Relaxed structures from a DFT study of Se on Si's site at the 90° Shockley partial in Si (Fd-3m)

They can include metastable forms and reference structures, such as a clean host or a free molecule. Learned potentials proposed many of the starting structures, and made any amorphous part.

The defect in the dipole's cell (SeSi575, charge -2), relaxed in r2SCAN:
576
Lattice="18.8433 -18.9121 -0.0004 21.0148 18.9121 -0.0003 0 0 15.3992" pbc="T T T"
Si 16.453 -12.994 0.037
Si 23.084 -12.988 0.043
Si 18.667 -12.205 0.034
Si 25.256 -12.151 0.039
Si 11.925 -9.857 0.024
Si 7.478 -6.659 0.045
Si 9.705 -5.789 0.042
Si 31.808 -2.837 0.049
Si 30.739 3.36 0.034
Si 30.72 5.78 0.025
Si 32.946 6.657 0.034
Si 26.261 9.055 0
Si 28.497 9.854 0.026
Si 15.164 12.174 0.024
Si 21.756 12.211 0.03
Si 17.341 13.002 0.029
Si 23.972 12.998 0.041
Si 21.01 -16.151 0.091
Si 16.554 -15.353 0.073
Si 9.698 -3.373 0.064
Si 5.071 -2.748 0.099
Si 31.374 -0.539 0.087
Si 35.359 2.753 0.077
Si 8.653 2.898 0.127
Si 4.343 3.57 0.096
Si 17.243 15.354 0.069
Si 23.874 15.358 0.08
Si 19.42 16.162 0.08
Si 4.744 -0.391 0.248
Si 37.957 -0.39 0.161
Si 2.487 0.403 0.176
Si 35.702 0.397 0.196
Si 9.099 0.618 0.526
Si 11.368 0.625 1.431
Se 28.87 -0.566 1.738
Si 15.747 -0.403 1.699
Si 19.871 -3.551 1.841
Si 26.356 -3.586 1.84
Si 13.146 -3.481 1.825
Si 28.578 -2.96 1.836
Si 15.44 -2.747 1.825
Si 22.099 -2.737 1.838
Si 22.357 -0.388 1.792
Si 18.002 0.391 1.768
Si 24.591 0.421 1.754
Si 18.295 2.738 1.825
Si 24.955 2.757 1.847
Si 11.785 2.909 1.786
Si 20.528 3.549 1.84
Si 27.249 3.494 1.849
Si 14.001 3.594 1.808
Si 14.059 5.934 1.847
Si 15.281 -9.85 1.924
Si 21.935 -9.846 1.921
Si 28.516 -9.791 1.872
Si 17.511 -9.064 1.916
Si 24.131 -9.036 1.914
Si 30.729 -6.779 1.869
Si 17.54 -6.702 1.879
Si 24.136 -6.693 1.881
Si 32.903 -5.96 1.946
Si 13.077 -5.86 1.877
Si 19.768 -5.908 1.875
Si 26.345 -5.928 1.864
Si 20.64 5.907 1.873
Si 27.337 5.867 1.893
Si 29.598 6.618 1.944
Si 16.267 6.701 1.868
Si 22.87 6.703 1.884
Si 9.688 6.803 1.865
Si 16.283 9.046 1.903
Si 29.612 9.024 1.95
Si 22.904 9.064 1.917
Si 11.901 9.815 1.871
Si 25.136 9.847 1.928
Si 18.48 9.853 1.913
Si 18.44 12.208 1.949
Si 17.694 -16.145 2.005
Si 19.892 -15.351 2.007
Si 13.08 -13.03 1.965
Si 19.783 -12.996 1.965
Si 15.307 -12.22 1.955
Si 21.98 -12.199 1.962
Si 10.81 -9.03 1.95
Si 10.825 -6.627 1.955
Si 6.322 -5.887 1.975
Si 32.84 -3.624 1.986
Si 6.25 -3.514 2.011
Si 34.978 -2.755 1.997
Si 8.47 -2.648 2.024
Si 31.944 2.635 1.983
Si 5.444 2.77 2.031
Si 34.166 3.509 1.989
Si 7.572 3.663 2.039
Si 7.509 5.996 1.969
Si 25.111 12.218 1.961
Si 20.639 13.002 1.96
Si 20.534 15.358 1.998
Si 22.732 16.151 2.011
Si 1.415 -0.4 2.093
Si 34.545 -0.417 2.1
Si 32.222 0.27 2.147
Si 39.022 0.407 2.081
Si 5.813 0.422 2.197
Si 8.093 -0.309 2.385
Si 12.385 -0.307 3.427
Si 14.675 0.401 3.601
Si 12.027 -2.648 3.742
Si 19.063 -0.407 3.708
Si 25.547 -0.411 3.7
Si 27.757 0.342 3.697
Si 21.301 0.412 3.724
Si 15.008 2.746 3.725
Si 10.781 3.759 3.736
Si 18.623 -9.852 3.846
Si 25.217 -9.822 3.843
Si 14.156 -9.058 3.844
Si 20.836 -9.057 3.841
Si 27.414 -9.046 3.801
Si 14.186 -6.678 3.808
Si 20.855 -6.701 3.806
Si 27.406 -6.725 3.791
Si 29.625 -6.046 3.779
Si 16.436 -5.91 3.799
Si 23.064 -5.897 3.804
Si 29.635 -3.734 3.781
Si 16.537 -3.549 3.758
Si 23.143 -3.545 3.774
Si 18.79 -2.756 3.763
Si 25.355 -2.759 3.771
Si 28.357 2.661 3.765
Si 21.607 2.758 3.767
Si 17.231 3.535 3.753
Si 23.86 3.557 3.775
Si 17.333 5.892 3.788
Si 23.975 5.916 3.807
Si 10.784 6.065 3.777
Si 13.004 6.742 3.777
Si 19.547 6.697 3.801
Si 26.225 6.682 3.82
Si 13.001 9.064 3.796
Si 19.576 9.056 3.834
Si 15.198 9.842 3.829
Si 21.791 9.851 3.846
Si 21.01 -16.153 3.939
Si 16.544 -15.359 3.92
Si 16.446 -12.999 3.885
Si 23.082 -12.991 3.892
Si 18.661 -12.21 3.883
Si 25.255 -12.156 3.888
Si 11.921 -9.861 3.874
Si 7.479 -6.66 3.893
Si 9.705 -5.791 3.891
Si 9.7 -3.374 3.913
Si 31.764 -2.862 3.933
Si 5.071 -2.749 3.948
Si 35.344 2.749 3.923
Si 30.715 3.353 3.886
Si 4.343 3.568 3.945
Si 30.706 5.776 3.882
Si 32.936 6.651 3.885
Si 26.26 9.059 3.851
Si 28.498 9.854 3.875
Si 15.159 12.179 3.865
Si 21.756 12.21 3.879
Si 17.336 13.006 3.876
Si 23.973 12.997 3.89
Si 17.234 15.359 3.917
Si 23.875 15.357 3.928
Si 19.413 16.162 3.926
Si 37.916 -0.395 3.991
Si 2.49 0.402 4.022
Si 35.635 0.387 4.016
Si 8.654 2.9 3.976
Si 4.746 -0.392 4.096
Si 31.274 -0.58 4.241
Si 9.101 0.621 4.375
Si 29.041 -0.619 5.346
Si 11.368 0.625 5.281
Si 15.744 -0.403 5.555
Si 17.999 0.391 5.627
Si 24.575 0.425 5.65
Si 11.784 2.909 5.636
Si 28.516 -9.793 5.723
Si 30.727 -6.776 5.717
Si 17.54 -6.702 5.73
Si 24.142 -6.694 5.731
Si 13.077 -5.86 5.728
Si 19.767 -5.908 5.728
Si 26.348 -5.925 5.714
Si 19.869 -3.551 5.696
Si 26.4 -3.587 5.69
Si 13.145 -3.481 5.676
Si 28.615 -2.899 5.678
Si 15.439 -2.747 5.677
Si 22.093 -2.739 5.699
Si 22.345 -0.39 5.661
Si 18.294 2.738 5.677
Si 24.954 2.758 5.699
Si 27.252 3.489 5.705
Si 14 3.594 5.658
Si 20.526 3.55 5.695
Si 14.059 5.934 5.698
Si 20.639 5.908 5.724
Si 27.336 5.868 5.741
Si 16.266 6.702 5.716
Si 22.87 6.703 5.737
Si 9.689 6.802 5.715
Si 16.282 9.048 5.749
Si 11.9 9.817 5.718
Si 17.692 -16.146 5.85
Si 13.081 -13.025 5.815
Si 19.782 -12.997 5.813
Si 15.308 -12.218 5.805
Si 21.979 -12.2 5.811
Si 15.282 -9.848 5.773
Si 21.935 -9.846 5.77
Si 17.511 -9.063 5.766
Si 10.809 -9.03 5.8
Si 24.131 -9.037 5.765
Si 10.824 -6.626 5.805
Si 32.908 -5.971 5.796
Si 6.323 -5.888 5.824
Si 31.945 2.652 5.847
Si 34.17 3.515 5.839
Si 7.51 5.995 5.819
Si 29.593 6.624 5.799
Si 29.609 9.026 5.8
Si 22.904 9.065 5.767
Si 25.136 9.848 5.78
Si 18.48 9.853 5.761
Si 18.439 12.208 5.795
Si 25.112 12.218 5.811
Si 20.639 13.003 5.807
Si 20.534 15.359 5.844
Si 19.89 -15.353 5.854
Si 32.841 -3.638 5.85
Si 6.252 -3.515 5.86
Si 34.978 -2.759 5.852
Si 8.472 -2.648 5.873
Si 1.408 -0.402 5.93
Si 39.009 0.405 5.907
Si 5.445 2.769 5.879
Si 7.573 3.664 5.889
Si 22.733 16.15 5.857
Si 34.596 -0.412 5.985
Si 5.818 0.422 6.042
Si 32.3 0.305 6.133
Si 8.095 -0.309 6.232
Si 12.379 -0.307 7.277
Si 28.032 0.316 7.355
Si 25.735 -0.39 7.497
Si 14.671 0.403 7.454
Si 27.412 -6.724 7.641
Si 29.632 -6.047 7.637
Si 16.437 -5.908 7.65
Si 29.637 -3.744 7.615
Si 16.537 -3.548 7.611
Si 23.177 -3.529 7.62
Si 18.79 -2.755 7.617
Si 25.397 -2.733 7.606
Si 12.023 -2.65 7.591
Si 19.066 -0.406 7.566
Si 21.307 0.413 7.592
Si 15.007 2.747 7.577
Si 28.393 2.658 7.611
Si 21.611 2.76 7.619
Si 17.229 3.536 7.603
Si 23.866 3.557 7.632
Si 10.78 3.759 7.587
Si 17.332 5.893 7.637
Si 10.783 6.066 7.628
Si 13.002 6.746 7.627
Si 12.999 9.068 7.647
Si 16.452 -12.993 7.734
Si 23.083 -12.991 7.741
Si 18.667 -12.205 7.732
Si 25.255 -12.154 7.738
Si 11.924 -9.854 7.724
Si 18.629 -9.846 7.696
Si 25.219 -9.821 7.693
Si 14.16 -9.054 7.694
Si 20.842 -9.05 7.691
Si 27.416 -9.044 7.651
Si 7.477 -6.659 7.745
Si 14.188 -6.675 7.658
Si 20.867 -6.692 7.656
Si 23.079 -5.884 7.652
Si 9.705 -5.789 7.742
Si 30.726 3.38 7.746
Si 30.716 5.794 7.734
Si 23.975 5.915 7.66
Si 19.546 6.698 7.652
Si 26.228 6.676 7.674
Si 32.944 6.661 7.736
Si 19.576 9.056 7.683
Si 26.26 9.055 7.702
Si 15.199 9.837 7.678
Si 21.791 9.851 7.695
Si 28.496 9.855 7.726
Si 15.165 12.171 7.715
Si 21.757 12.21 7.727
Si 17.341 13.001 7.725
Si 23.973 12.996 7.74
Si 21.012 -16.152 7.785
Si 16.554 -15.352 7.768
Si 9.698 -3.373 7.763
Si 31.771 -2.886 7.797
Si 5.073 -2.749 7.795
Si 37.953 -0.393 7.84
Si 35.357 2.756 7.774
Si 8.653 2.898 7.827
Si 4.344 3.569 7.793
Si 17.242 15.353 7.767
Si 23.877 15.356 7.775
Si 19.42 16.16 7.774
Si 4.75 -0.392 7.938
Si 2.496 0.403 7.856
Si 35.696 0.4 7.877
Si 31.325 -0.606 8.163
Si 9.098 0.619 8.226
Si 11.365 0.626 9.132
Si 29.09 -0.597 9.214
Si 15.743 -0.402 9.405
Si 26.424 -3.567 9.533
Si 13.144 -3.479 9.526
Si 19.885 -3.544 9.543
Si 28.643 -2.881 9.516
Si 15.438 -2.746 9.528
Si 22.118 -2.731 9.543
Si 22.423 -0.387 9.493
Si 17.997 0.393 9.479
Si 24.691 0.406 9.461
Si 18.294 2.741 9.528
Si 24.982 2.751 9.543
Si 11.783 2.91 9.486
Si 13.998 3.597 9.509
Si 20.527 3.552 9.545
Si 14.056 5.939 9.549
Si 15.287 -9.842 9.623
Si 21.942 -9.84 9.62
Si 28.517 -9.79 9.574
Si 17.517 -9.057 9.616
Si 24.137 -9.029 9.614
Si 30.73 -6.773 9.575
Si 17.547 -6.696 9.579
Si 24.154 -6.684 9.58
Si 32.917 -5.982 9.648
Si 13.077 -5.858 9.578
Si 19.776 -5.901 9.576
Si 26.36 -5.908 9.561
Si 27.28 3.477 9.553
Si 20.639 5.909 9.575
Si 27.345 5.856 9.592
Si 16.266 6.701 9.566
Si 22.87 6.704 9.588
Si 9.688 6.804 9.566
Si 16.284 9.044 9.598
Si 22.904 9.065 9.619
Si 11.901 9.82 9.574
Si 25.136 9.845 9.632
Si 18.481 9.851 9.611
Si 18.444 12.204 9.644
Si 17.703 -16.141 9.698
Si 19.898 -15.347 9.702
Si 13.091 -13.017 9.664
Si 19.788 -12.992 9.662
Si 15.317 -12.211 9.655
Si 21.985 -12.194 9.66
Si 10.811 -9.026 9.651
Si 10.824 -6.625 9.655
Si 6.322 -5.887 9.675
Si 32.864 -3.653 9.703
Si 6.249 -3.514 9.71
Si 34.995 -2.76 9.701
Si 8.468 -2.649 9.724
Si 39.056 0.414 9.745
Si 31.965 2.657 9.695
Si 5.442 2.77 9.729
Si 34.184 3.524 9.69
Si 7.571 3.664 9.738
Si 7.509 5.996 9.669
Si 29.598 6.629 9.651
Si 29.611 9.031 9.651
Si 25.111 12.216 9.662
Si 20.643 13 9.656
Si 20.541 15.355 9.691
Si 22.738 16.15 9.705
Si 1.436 -0.399 9.772
Si 34.661 -0.407 9.829
Si 5.809 0.421 9.894
Si 32.387 0.319 9.991
Si 8.089 -0.309 10.084
Si 12.378 -0.306 11.128
Si 28.118 0.291 11.292
Si 14.668 0.403 11.302
Si 12.024 -2.648 11.442
Si 19.087 -0.403 11.405
Si 25.79 -0.386 11.368
Si 21.34 0.409 11.418
Si 15.006 2.747 11.425
Si 10.779 3.759 11.437
Si 18.634 -9.841 11.545
Si 25.222 -9.815 11.543
Si 14.163 -9.05 11.544
Si 20.847 -9.045 11.54
Si 27.419 -9.034 11.501
Si 14.19 -6.672 11.507
Si 20.874 -6.687 11.505
Si 27.419 -6.711 11.489
Si 29.637 -6.021 11.49
Si 16.44 -5.905 11.498
Si 23.086 -5.878 11.5
Si 29.653 -3.711 11.467
Si 16.542 -3.545 11.457
Si 23.193 -3.522 11.469
Si 18.797 -2.752 11.462
Si 25.415 -2.723 11.453
Si 28.413 2.648 11.469
Si 21.619 2.757 11.465
Si 17.228 3.538 11.453
Si 23.877 3.548 11.472
Si 17.331 5.895 11.489
Si 23.98 5.909 11.507
Si 10.782 6.066 11.479
Si 13 6.749 11.48
Si 19.546 6.699 11.502
Si 26.233 6.667 11.523
Si 12.998 9.073 11.502
Si 19.575 9.057 11.534
Si 15.202 9.831 11.529
Si 21.79 9.852 11.546
Si 21.011 -16.151 11.638
Si 16.567 -15.344 11.617
Si 16.461 -12.986 11.584
Si 23.084 -12.988 11.592
Si 18.674 -12.199 11.582
Si 25.257 -12.151 11.588
Si 11.928 -9.851 11.574
Si 7.477 -6.658 11.595
Si 9.704 -5.79 11.592
Si 9.697 -3.374 11.614
Si 31.799 -2.877 11.637
Si 5.071 -2.748 11.648
Si 35.375 2.764 11.62
Si 30.741 3.382 11.592
Si 4.344 3.57 11.644
Si 30.724 5.794 11.582
Si 32.951 6.665 11.586
Si 26.261 9.049 11.554
Si 28.497 9.855 11.577
Si 15.171 12.161 11.566
Si 21.756 12.212 11.58
Si 17.347 12.995 11.574
Si 23.972 12.998 11.59
Si 17.255 15.346 11.614
Si 23.874 15.359 11.628
Si 19.431 16.158 11.621
Si 38.012 -0.389 11.671
Si 2.486 0.403 11.719
Si 35.788 0.418 11.691
Si 8.651 2.9 11.677
Si 4.742 -0.391 11.795
Si 31.417 -0.584 11.976
Si 9.095 0.621 12.077
Si 11.362 0.625 12.982
Si 29.21 -0.579 13.205
Si 15.746 -0.402 13.249
Si 22.415 -0.388 13.34
Si 18.003 0.392 13.316
Si 24.679 0.407 13.301
Si 11.782 2.908 13.336
Si 28.517 -9.787 13.423
Si 30.725 -6.755 13.431
Si 17.547 -6.695 13.428
Si 24.157 -6.679 13.429
Si 13.078 -5.859 13.428
Si 19.776 -5.901 13.424
Si 26.363 -5.899 13.41
Si 26.437 -3.556 13.384
Si 13.145 -3.48 13.374
Si 19.883 -3.544 13.39
Si 28.656 -2.851 13.377
Si 15.439 -2.746 13.374
Si 22.113 -2.733 13.385
Si 18.296 2.74 13.374
Si 24.979 2.747 13.395
Si 27.279 3.462 13.401
Si 13.998 3.594 13.358
Si 20.529 3.55 13.39
Si 14.058 5.935 13.397
Si 20.64 5.908 13.423
Si 27.349 5.85 13.446
Si 16.265 6.702 13.419
Si 22.871 6.701 13.434
Si 9.688 6.806 13.415
Si 11.897 9.834 13.427
Si 13.101 -13.01 13.513
Si 19.787 -12.992 13.514
Si 15.323 -12.205 13.505
Si 21.984 -12.194 13.511
Si 15.291 -9.838 13.473
Si 21.942 -9.839 13.47
Si 17.519 -9.055 13.465
Si 10.811 -9.029 13.5
Si 24.138 -9.026 13.463
Si 10.825 -6.625 13.505
Si 32.922 -5.986 13.493
Si 6.321 -5.887 13.525
Si 32.871 -3.664 13.542
Si 35.003 -2.766 13.54
Si 31.994 2.665 13.528
Si 34.199 3.536 13.537
Si 7.51 5.998 13.52
Si 29.6 6.626 13.498
Si 16.283 9.047 13.454
Si 29.611 9.028 13.501
Si 22.904 9.064 13.467
Si 25.135 9.847 13.479
Si 18.481 9.852 13.464
Si 18.442 12.206 13.499
Si 25.11 12.218 13.511
Si 20.64 13.003 13.509
Si 20.537 15.36 13.547
Si 17.698 -16.143 13.554
Si 19.895 -15.349 13.556
Si 6.249 -3.514 13.562
Si 8.469 -2.648 13.574
Si 1.419 -0.398 13.64
Si 34.772 -0.403 13.62
Si 39.028 0.409 13.624
Si 5.443 2.771 13.58
Si 7.572 3.665 13.589
Si 22.735 16.152 13.56
Si 5.809 0.422 13.746
Si 32.569 0.359 13.723
Si 8.089 -0.309 13.935
Si 12.381 -0.308 14.975
Si 27.973 0.33 15.061
Si 14.674 0.402 15.149
Si 19.073 -0.407 15.247
Si 25.699 -0.393 15.245
Si 27.414 -6.71 15.338
Si 16.437 -5.909 15.347
Si 23.077 -5.885 15.348
Si 29.667 -3.687 15.312
Si 16.539 -3.548 15.306
Si 23.168 -3.531 15.316
Si 18.792 -2.755 15.309
Si 12.024 -2.65 15.291
Si 25.387 -2.736 15.295
Si 21.317 0.411 15.257
Si 15.008 2.745 15.274
Si 28.399 2.659 15.346
Si 21.614 2.758 15.312
Si 17.231 3.535 15.301
Si 23.868 3.553 15.318
Si 10.78 3.759 15.286
Si 17.333 5.893 15.338
Si 10.783 6.066 15.327
Si 13.002 6.744 15.326
Si 13.001 9.067 15.346
Si 18.629 -9.846 15.396
Si 25.221 -9.815 15.393
Si 14.16 -9.055 15.394
Si 20.842 -9.05 15.39
Si 27.418 -9.034 15.35
Si 14.189 -6.676 15.356
Si 20.865 -6.693 15.354
Si 29.627 -6.009 15.356
Si 23.978 5.912 15.356
Si 19.547 6.698 15.351
Si 26.23 6.675 15.367
Si 19.576 9.056 15.385
Si 15.2 9.839 15.383
Si 21.791 9.851 15.395
